{"formula": "near-interface V_O at the 4H-SiC(11̄00)/SiO₂ interface", "case": "within a-SiO₂, 4.4 Å beyond interface 1, first shell of 2 Si", "xc": "DFT-HSE06", "remark": "one site in one model; shallow levels aren't counted", "favored charge state with the Fermi energy at the 4H-SiC VBM [e]": 2, "equilibrium charge state at EF = EC in 4H-SiC [e]": 0.00}